Calculated properties

| compound | symmetry | case | theory | remark | result |
|---|---|---|---|---|---|
| trigonal TlCdAsBr6 | P312 | (11-20) facet, 10.4 Å film | r2SCAN | - | surface energy 0.1 J/m2 |
| TiCo4Al3 | I4/mmm | neutral Ti vacancy, 32-atom cell, from the pure elements | r2SCAN | - | energy of formation 3.8 eV |
| trigonal Ir2Co3Ag | P3m1 | (11-20) facet, 8.0 Å film | r2SCAN | - | E_vac − EF 4.5 eV |
| tetragonal CrCoPt2 | I4/mmm | - | PBEsol | not the ground state | magnetization M 0.8 μ_B/atom |